compound, case, method, remark, result
amorphous InGaZnO4, "O atom (bonded to 2 Ga and 1 Zn at 1.85 to 1.98 Å), defect-free, quenched sample 1", LAK on r²SCAN geometries, such values missed their lab check; a learned potential made the glass, ¹⁷O NMR quadrupolar coupling parameter C_Q 4.94 MHz
"amorphous mixed oxide of indium, gallium and zinc in the atomic proportions 4:2:3", "O atom (bonded to 2 In and 2 Zn; 2.75 Å from the defect) at an O vacancy holding one H (charge -1; as H on metal; the missing O was bonded to 2 In and 1 Ga; nearest metals Ga at 1.7 Å, In at 2.1 Å, Zn at 2.7 Å, In at 3.4 Å and Zn at 3.5 Å)", LAK on r²SCAN geometries, "such values missed their lab check; a learned potential made the glass; it may ionize in a larger cell; metals trap two of the electrons, and in HSE06 such forms are almost never as stable as charge +1; includes a lasting rearrangement of the glass; the sign means little, as η is near 1", ¹⁷O NMR quadrupolar coupling parameter C_Q -2.03 MHz
"amorphous mixed oxide of indium, gallium and zinc in the atomic proportions 2:1:1", "O atom (bonded to 2 In and 1 Ga; 1.78 Å from the defect) at interstitial H (charge +1; as a hydroxyl; nearest metals In at 2.4 Å, In at 2.5 Å, Ga at 2.6 Å, In at 2.8 Å and In at 3.0 Å)", DFT (r2SCAN), "such values missed their lab check; a learned potential made the glass; the sign means little, as η is near 1", ¹⁷O NMR quadrupolar coupling parameter C_Q -3.45 MHz; electric field gradient asymmetry parameter 0.98
"amorphous mixed oxide of indium, gallium and zinc in the atomic proportions 1:3:6", "O atom (bonded to 2 Ga and 2 Zn; 3.15 Å from the defect) at an O vacancy holding one H (charge -1; as H on metal; the missing O was bonded to 1 Ga and 2 Zn; nearest metals Ga at 1.5 Å, Zn at 1.7 Å, Zn at 1.8 Å, Zn at 2.7 Å and Ga at 3.3 Å)", HSE06 on r²SCAN geometries, "such values missed their lab check; a learned potential made the glass; metals trap two of the electrons, and in HSE06 such forms are almost never as stable as charge +1", ¹⁷O NMR quadrupolar coupling parameter C_Q 2.99 MHz